Calculated properties

ordered Rb$_{0.75}$K$_{0.25}$I$_2$ (Cm)
functional: PBEsol
Debye characteristic temperature from elastic data: 82.41 K